Computed values

4H-silicon carbide, F_i-Mg_Si, 4H polytype, -1 charge state, Si site with 4 C neighbors at 1.88–1.89 Å | r2SCAN | mean Bader charge on 2 C atoms at 2.2 Å from the defect centre -2.74 e | net Bader charge of one carbon atom located 2.3 Å from the center of the defect, for the lower-valued of 2 kinds of site there -2.76 e | C QTAIM charge (single atom, 2.3 Å from the defect centre, higher-valued of 2 site types there) -1.50 e | QTAIM charge of a single Si atom 2.9 Å away from the defect centre 2.75 e | mean Bader charge on 3 Si atoms at 3.1 Å from the defect centre 2.75 e | QTAIM charge of a single C atom 3.2 Å away from the defect centre -2.74 e
(101) surface of α-cristobalite SiO2 with a single-silanol density of 4.9 nm⁻², C atom (in C4H10AlO3; bonded to 2 H, C and Al; one of 2 alike) of the adsorbed product of the step O-AlEt2* + O3 → O-AlEt(CH2CH2-OOOH)* (earlier: AlEt3 monomer binds at O-H and loses Et as C2H6), surface concentration Γ = 0.61 nm⁻² | r2SCAN on r2SCAN+rVV10 geometries (remark: the product may have lower forms) | initial-state Bader charge of C (no core hole) -0.61 e | q_Bader(C) with the core hole (hole charge included) -1.30 e | adsorbate's uptake of Bader electrons in response to core ionisation (overstates the charge transfer) 0.09 | spread of the C 1s initial-state shifts across like atoms (highest minus lowest) 0.08 eV